Ta6Mo3W2Co (Immm) was studied in DFT (r2SCAN), where its atomic volume equals 16.3 Å^3/atom. Within hybrid DFT (HSE06), substitutional Ga on the Al site in tetragonal Sr₂AlO₃H (I4mm) (1 in every 9 substituted) (remark: doubtful: it includes the strain energy of another functional's geometry) is found to have a ΔE_sub of 2.93 eV. Ba substituting for Sr in Sr2Pd3 (C2/c) (1 in 12) was studied in r2SCAN+rVV10 (remark: doubtful: it includes the strain energy of another functional's geometry), where its ΔE_sub equals 0.07 eV. monoclinic CdAl₄As₂P₂S (Pm) was studied in DFT (PBEsol), where its threshold energy for strong absorption (10 per micrometer) equals 2.898 eV, its reflectivity R(λ = 589 nm) equals 30.24 %, its 589 nm refractive index equals 3.443, its optical extinction coefficient at a wavelength of 589 nm equals 0.050, its 193 nm refractive index equals 1.409 and its optical extinction coefficient at a wavelength of 193 nm equals 2.500. tetragonal TiTaMo₆ (P4/mmm) was studied in DFT (PBEsol), where its density of states within about 0.4 eV of the Fermi energy equals 0.631 states/eV per atom. Al substituting for Sn in Sc2Pt3Sn (P-3m1) (1 in 6) was studied in DFT (r2SCAN), where its length of lattice vector a equals 4.610 angstrom, its cell length c equals 11.48 angstrom, its mean distance between the dopant and its 14 nearest neighbours equals 2.936 angstrom and its per-atom volume change ΔV/V0 equals -1.119 %. As substituting for N (site 2 of 2) in MgSc3N (P1) (1 in 6) was studied in DFT (PBEsol), where its density of states within about 0.4 eV of the Fermi energy equals 0.980 states/eV per atom. Within HSE06+D3(BJ), a neutral vacant Se site in trigonal Hf₂ZrS₄Se₂ (P3̄m1) (pure-element reservoirs, 36-atom supercell) (remark: doubtful: it includes the strain energy of another functional's geometry) is found to have a ΔEf of 4.03 eV. Within DFT (PBEsol), orthorhombic Mo₃CoNi₂Si₃ (Imm2) is found to have an atomic volume of 14.1 Å^3/atom. A neutral vacant Al site in monoclinic Sr₂Au₂Al (C2/m) (pure-element reservoirs, 30-atom supercell) was studied in mBEEF (remark: doubtful: it includes the strain energy of another functional's geometry), where its ΔEf equals 0.99 eV. Within rMS-RPBEl, the (110) surface of TiPdZn2 (F-43m) (4.3 Å film) is found to have a work function φ of 4.24 eV. A freestanding sheet of hexagonal SnZnSeTe (P6₃mc) (1 monolayer) was studied in DFT (r2SCAN) (remark: doubtful: it includes the strain energy of another functional's geometry), where its formation enthalpy equals -0.40 eV/atom.